First-principles data

formula; symmetry; system; functional; remark; result
CaPd2GeSi; I4mm; Al substituting for Si, 1 in 5; r2SCAN+SOC; -; density of states within about 0.4 eV of the Fermi level 0.490 states/eV per atom
Ba4BiTeO; P21/m; neutral Ba vacancy (14-fold site), 28-atom cell, from the pure elements; PET-OMat-S (machine-learned potential); -; defect formation energy -0.03 eV
Ti3Ru2Au; #123; -; r2SCAN meta-GGA; -; "lattice constant a 3.058 Å; lattice constant c 9.852 Å; density 9.781 g/cm³; mean distance to the nearest neighbour 2.682 Å; shortest distance between two atoms 2.645 Å"
K2ThSnSe4; #10; neutral H interstitial defect (H_i), periodic cell with 32 atoms; r2SCAN meta-GGA; doubtful; "net spin moment of the cell 0.490 μB; largest spin moment on one atom 0.053 μB"
barite (BaSO4); -; Cs-for-Ba substitution (CsBa), site fraction 1/8; DD-r2SCANH; -; "calculated widest gap near the Fermi level 8.248 eV; calculated gap between filled and empty levels 1.621 eV; net spin moment of the cell 1 μB; largest spin moment on one atom 0.417 μB"
CaRuCoAs2; #119; (100) facet, film 5.9 angstroms in thickness; DFT (PBEsol); -; density of states within about 0.2 eV of the Fermi level 0.647 states/eV per atom
TiTa2Nb2; #12; (110) facet, film 13.0 angstroms in thickness; r2SCAN meta-GGA; -; work function 3.99 eV
ZrWO4; I41/amd; neutral Ne interstitial, 24-atom cell; r2SCAN meta-GGA; -; largest shift of a host atom 0.086 Å
PtRhNiAl3; #139; -; r2SCAN+rVV10; -; volume 13.0 Å³ per atom
Ag8Sb; #139; (100) facet, film 8.7 angstroms in thickness; DFT (PBEsol); -; density of states within about 0.2 eV of the Fermi level 0.244 states/eV per atom
sulphotsumoite (Bi₃Te₂S); -; Al on the Bi site (next to 3 S), 1 out of 18; HSE06+D3(BJ); -; calculated gap between filled and empty levels 0.066 eV
Nb2AuC; P63/mmc; Ge substituting for C, 1 in 8; r2SCAN meta-GGA; -; "lattice constant a 3.229 Å; lattice constant c 13.73 Å; mean distance from the doped site to its 6 nearest neighbours 2.413 Å; change in volume per atom 3.581 %"